Calculated properties

When the bond scission of adsorbed N$_2$O that gives NO* and N* on platinum (111) is calculated with harmonic transition-state theory on r2SCAN+rVV10//rev-vdW-DF2 (remark: the same calculation in rev-vdW-DF2 missed its lab check on barriers; an earlier saddle may be higher), the log10 of the forward rate constant in s⁻¹ (200 °C) is 9.1, the log10 of the forward rate constant in s⁻¹ (300 °C) is 9.5, the log10 of the forward rate constant in s⁻¹ (400 °C) is 9.8, the log10 of the backward rate constant in s⁻¹ (300 °C, per site at unit coverages) is -0.5 and the log10 of the reaction probability per collision from the gas (300 °C) is -2.8.